Computed values

SrIrCu2 [R3m, #160] | DFT (r2SCAN) | calculated band gap E_g: 0.0 eV
Co3Te4 [Fd-3m, #227] | hybrid DFT (HSE06) | calculated band gap E_g: 0.5 eV
Zn2(AsO4)(OH) [P-1] | GW (G0W0@r2SCAN) | calculated band gap E_g: 5.4 eV
Na2Sc2RuO6 [C2/m, #12] | hybrid DFT (HSE06) | calculated band gap E_g: 2.3 eV
cesium strontium fluoride (CsSrF3) [R-3c, #167] | DFT (r2SCAN) | calculated band gap E_g: 7.3 eV
Nb2Mn3Al [P63/mmc, #194] | DFT (r2SCAN) | calculated band gap E_g: 0.0 eV
Na2CrO4·4H2O [P21/c] | hybrid DFT (HSE06) | calculated band gap E_g: 4.7 eV
Sr3GeS4 [Pmmm, #47] | hybrid DFT (HSE06) | calculated band gap E_g: 2.2 eV
HfNiRhCu [Pmmm] | DFT (r2SCAN) | calculated band gap E_g: 0.0 eV
Mg4PtSi2 [R-3m] | hybrid DFT (HSE06) | calculated band gap E_g: 0.0 eV
Cs5SbO [Immm, #71] | hybrid DFT (HSE06) | calculated band gap E_g: 0.9 eV
FeAs4 [C2/c] | hybrid DFT (HSE06) | calculated band gap E_g: 1.4 eV
K3Er2ScSe6 [C2/m] | r2SCAN+rVV10 (remark: 4f levels left out) | calculated band gap E_g: 2.0 eV
ScAg2Zn [I-4m2] | DFT (r2SCAN) | calculated band gap E_g: 0.0 eV
SrPdSnSi2 [I4mm, #107] | hybrid DFT (HSE06) | calculated band gap E_g: 0.0 eV
Mg6CuAg [I4/mmm, #139] | DFT (r2SCAN) | calculated band gap E_g: 0.0 eV